Calculated properties

Crystal & Space group & System & Theory & Remark & Result \\
\hline
N₂H₄/Ru(10-15) precovered with tmm at a density of 2.2 nm⁻² & - & 1.35 nm² cell, tmm: trimethylenemethane & rev-vdW-DF2 & the layer rearranges into a lower form than its reference; the layer has a lower arrangement that the search missed; the search may have missed a lower arrangement of the layer & net charge of the adsorbed species by Bader analysis 0.15 e; adsorbate-induced work function change -0.61 eV; maximum harmonic vibrational wavenumber of the adsorbate 3408 cm^-1 \\
H₂O₂ oxidation of the Si-Si bond in SiH₃-SiH₃, a cluster model of silicon, in water & - & cluster-continuum, 1 added explicit waters, etchant at 1 M, single-step oxidative path & DLPNO-CCSD(T)/CBS//B3LYP-D4 plus ωB97M-V/SMD solvation & this method missed its lab check; the change with temperature is unreliable & log10(k_Eyring/s⁻¹) per bond at 80 °C with 1 mol/L etchant -9.9 \\
zinc blende AlN co-doped with 4.17% Be and 4.17% Ge on the cation sites & - & unstressed, disorder represented by a single Al₄₄Be₂Ge₂N₄₈ quasirandom cell & HSE06 on r²SCAN+rVV10 geometries & this method missed its lab check & calculated band-gap energy (counting any defect levels) 3.97 eV \\
rutile germanium(IV) oxide & P4₂/mnm & Tc-for-Ge substitution, charge -1, spin 1, about D2h symmetry, nucleus: O with 2 Ge at 1.84 Å and 1 Tc at 2.00 Å, 2.0 Å from the atom with the most spin, mean of 2 alike & DD-PBE0 on HSE06 geometries & - & isotropic ¹⁷O hyperfine constant A_iso 4.17 MHz; ¹⁷O anisotropic hfi parameter (A∥ − a)/2 -2.77 MHz; ¹⁷O quadrupole coupling constant 7.15 MHz; spin density integrated over the atom's Voronoi cell 0.069 electrons \\
bare NiSi(010), in the setting Pnma, whose b is the shortest axis & - & F atom (bonded to Si of the surface; one of 3 alike) of reacted ClF3 (split into Cl (on Si) and 3 × F (on Si)), coverage 0.89 per nm² & PBEsol ΔSCF on r²SCAN+rVV10 geometries & not checked against measurements; the thin slab distorts; the surface is metastable, as it has a lower form; other products may be lower & ΔEB(F 1s) + Φ(adsorbate-free surface), relative to the average over 3 F bonded to Cl in gaseous ClF₃ -3.59 eV \\
α-cristobalite SiO2(101) with 4.9 single silanols per nm² & - & band of the rock of CH3 bonded to Si (the highest in wavenumber of 3 such; 3 modes per cell) at the reacting site before the step O-SiMe3* + Si2Cl6 → O-Si(SiCl3)Cl2* + SiMe3Cl (earlier: SiMe3(NMe2) binds at O-H and loses NMe2 as HNMe2; SiCl3 = trichlorosilyl), 1.6 nm² cell & rev-vdW-DF2 & such values missed their lab check in r2SCAN+rVV10 & intensity-weighted centroid of the harmonic frequencies 839 cm^-1 \\
first intermediate, Si-N hydrolysis of SiF₃-N(SiH₃)₂ (silicon nitride cluster) by H₂O, aq. & - & 4 further explicit waters, in pure water, associative path; at this point: adduct & ωB97M-V/SMD//B3LYP-D4 & - & Wiberg bond index (WBI) for the Si-N bond to the departing group 0.74; IAO atomic charge at the Si centre 1.97 e; partial charge on the leaving nitrogen from intrinsic atomic orbital analysis -1.33 e; Si-O Wiberg bond order (new bond) 0.56 \\
GaAs (gallium monoarsenide) & - & Ag-for-Ga substitution, charge -1, spin 1/2, about C1 symmetry, nucleus: Ga with 4 As at 2.43 to 2.47 Å, 2.43 Å from the atom with the most spin & PBEsol on HSE06 geometries & sensitive to the k-mesh & spin density integrated over the atom's Voronoi cell 0.010 electrons \\
rhenium diffusion along the Σ5 (310)[001] symmetric tilt grain boundary in fcc rhodium & - & - & RPBE & the same calculation in r2SCAN missed its lab check & total activation energy for diffusion along [001] 1.43 eV; total activation energy for diffusion along [1-30] 1.84 eV \\
process CH₃C(O)OOH + SiH₂(OH)₂ → CH₃COOH + SiH(OH)₃ in the aqueous phase & - & un-ionized molecules at 1 M in pure water, without explicit solvation & r²SCAN-D4/SMD//B3LYP-D4 & checked against only a few measurements & change in Gibbs energy on reaction at 25 °C -440.2 kJ mol⁻¹ \\
transition state 2 of the WO₂(OH)-OWO₂OH + HF₂⁻ reaction in aqueous solution (W–O scission, cluster model of WO₃) & - & 4 further explicit waters, etchant at 1 mol/L, a path on which the metal first binds the new group; at this point: W-F forms & B3LYP-D4/C-PCM & - & W–O distance to the leaving group 1.899 Å; abs(ν_imag) 73 cm^-1; W-F distance (forming bond) 3.428 Å; angle θ between the incipient bond and the bond to the leaving group (LG) 71 ° \\
manganese substituting for ruthenium at the Σ7 (321)[-111] symmetric tilt grain boundary in CsCl-type RuAl & - & areal solute density 1/1.00 nm⁻² & DFT-PBEsol & not checked against measurements & minimum segregation energy over all sites, relative to a substitutional site in bulk RuAl (negative if bound) -0.26 eV \\
Al3Ti & I4/mmm & interstitial N next to a vacancy of Ti, D022 structure & r²SCAN + defect scattering theory & not checked against measurements & orientationally averaged specific residual resistivity (dilute limit) 34.1 μΩ cm per at.%; Δρ0,a/c in the dilute limit 31.2 μΩ cm per at.%; residual resistivity increase per at.% of defects along [001], dilute limit 39.7 μΩ cm per at.% \\
La-substituted tetragonal HfO₂ (P42/nmc) at 12.5% of cation sites with compensating vacancies at 3.12% of O sites, in a planar dopant arrangement filling adjacent cation planes in turn normal to the a axis of the polar phase & - & Hf₂₈La₄O₆₂ supercell, zero stress & DFT (LDA) & the same calculation in r2SCAN+rVV10 missed its lab check; the tetragonal cell is distorted, and is tetragonal only on average; linear only in small fields & average low-frequency dielectric constant at constant strain 27.6; lowest principal static dielectric constant at constant strain 25.3; intermediate principal static dielectric constant (strain-clamped) 27.1; largest principal low-frequency dielectric constant, clamped (fixed strain) 30.3 \\
Al₃Sc (scandium trialuminide) & Pm-3m & L1_2 structure, equibiaxial tension in the (100) plane with equal in-plane strains, free along the normal & DFT-PBEsol & not checked against measurements; in r2SCAN an instability sets in before the peak & biaxial σ_ideal (true stress, first peak) 11.4 GPa; biaxial engineering strain at peak stress 9.6 % \\
Al₂O₃ on the cation-terminated In₀.₅Ga₀.₅As(001) surface & - & added F atom (bonded to 1 Ga at 1.79 Å; 0.5 Å into the amorphous Al2O3 from the interface) at a Ga dangling bond (backed by two As and one O) with added F (charge 0; 0.1 Å into the In0.5Ga0.5As from the interface) in a stack & HSE06 ΔSCF & atoms' shifts narrowly missed their lab check; one small model of the interface; the alloy is an ordered stand-in & F 1s line position on the binding-energy scale (In₀.₅Ga₀.₅As VBM at zero, calibrated to one measured line) 683.21 eV \\
amorphous oxide of In and Ga in the atomic ratio 1:2 & - & Ga atom (bonded to 5 O; 3.30 Å from the defect) at an O vacancy (charge +2; the missing O was bonded to 2 In and 1 Ga; nearest metals In at 2.1 Å, Ga at 2.2 Å, In at 2.5 Å, In at 2.9 Å and In at 3.1 Å) & LAK on r²SCAN geometries & such values missed their lab check; a learned potential made the glass; includes a lasting rearrangement of the glass & ⁷¹Ga QCC (C_Q) 20.3 MHz \\
O vacancy near the interface of SiO2 on Si3N4 (model 2) & - & d = 0.6 Å from interface 1 into a-SiO₂, local coordination 2 × Si, EF = EV (a-Si₃N₄), μ ref. O₂ molecule & DFT (r2SCAN) & one site in one model; not checked against measurements & E_form(q = +2) 5.52 eV; E_form(q = +1) 5.64 eV; E_form(q = 0) 5.72 eV; E_form(q = -1) 8.43 eV; E_form(q = -2) 12.48 eV \\
H loss from adsorbed SiH₃CH₃ to give SiH₂CH₃* and H* on the Co/Si termination of CoSi(100) after preadsorption of 4.3 PF₃/nm² & - & surface cell area 1.17 nm² & harmonic transition-state theory on r²SCAN+rVV10//rev-vdW-DF2 & the same calculation in rev-vdW-DF2 missed its lab check on clean surfaces' barriers; the slab's lower magnetic state isn't used & base-10 logarithm of the forward reaction rate constant in s⁻¹ at 200 °C 11.4; base-10 logarithm of the forward reaction rate constant in s⁻¹ at 300 °C 11.7; base-10 logarithm of the forward reaction rate constant in s⁻¹ at 400 °C 11.8; log10 kb (s⁻¹ per site, unit coverages) at 300 °C 11.8; log10(sr) at 300 °C, with sr the reactive sticking coefficient without blocking by the layer 0.0 \\
Ge (germanium) & Fd-3m & Hf dopant on the Ge lattice site at the Shockley partial with 90° between its line and Burgers vector, Burgers vector 1/6⟨112⟩, line along ⟨110⟩, glide plane (111), core structure: glide set, with the double-period reconstruction, one defect per 16.1 Å of line & DFT (r2SCAN) & - & distance between hafnium and its closest atom in the bulk, charge 0 2.61 Å; Löwdin charge of Hf in the bulk, charge state 0 0.92 e; defect-induced volume change upon relaxation in the bulk, charge 0 14.4 Å3 \\
acetylacetone (enol) adsorbed on fluorinated monoclinic ZrO2(001), with 7.5 bridging F per nm² & - & adsorbed as the whole molecule, 0.93 per square nanometre & r²SCAN+rVV10 & - & net charge of the adsorbed species by Bader partitioning 0.09 e; vacuum-level change caused by the adsorbate -1.37 eV \\
bare Pd(111) & - & O atom (in CO; bonded to C) of reacted W(CO)6 (split into C5O5W (on Pd) and CO (on Pd)), coverage 0.95 per nm² & RPBE ΔSCF on r²SCAN+rVV10 geometries & its lab check passed, but had no case like this; other products may be lower & binding energy of the O 1s photoemission line (zero at the Fermi level, calibrated using one measured line) 530.69 eV \\
amorphous As2Se3 & - & reaction As-Se + HF → As-F + H-Se of one molecule with one As-Se bond, lowest found in a search over such bonds & r²SCAN+rVV10 & this method missed its lab check on reaction energies; a learned potential made the glass & energy change on reaction, starting from the free gas and the gas-free glass (negative when favoured) 0.01 eV \\
rutile tin(IV) oxide & P4₂/mnm & Cr-for-Sn substitution, charge +2, spin 1, about C2v symmetry, nucleus: Sn with 6 O at 2.05 to 2.16 Å, 3.73 Å from the atom with the most spin, mean of 4 alike & hybrid DFT (HSE06) & the isotropic part lacks core polarization & isotropic component of the tin-119 hyperfine tensor -23.0 MHz; ¹¹⁹Sn dipolar hyperfine coupling T (A∥ = a_iso + 2T) -1.37 MHz \\